compound  space group  case  theory  remark  specific surface energy [J/m2]
ZrMnGe  Pnma  (010) surface, 7.4 Å film  rev-vdW-DF2  doubtful: it includes the strain energy of another functional's geometry  2.21